First-principles data

According to PET-MAD-S 1.6 (machine-learned potential), Nb4TiMo3 (P4/mmm) (remark: without LO-TO splitting) has a highest phonon wavenumber at q = 0 (without LO–TO splitting) of 227 1/cm.